Computed values

amorphous In-Ga oxide (In:Ga = 1:2), O atom (neighbours Ga at 1.83 Å (which has 5 O), Ga at 1.90 Å (5 O), In at 2.23 Å (6 O)), defect-free, quenched sample 8, 1 eV broadening, energy scale calibrated to ZnO's measured peak
functional: r2SCAN with half a core hole
remark: not checked against measurements; a learned potential made the glass
σ_peak (O K-edge absorption, 1st of 3 peaks): 0.81 Mb
O K-edge XANES peak height (absolute cross section, 2nd of 3 peaks): 1.04 Mb
absolute height of the 3rd of 3 oxygen K-edge absorption peaks: 1.31 Mb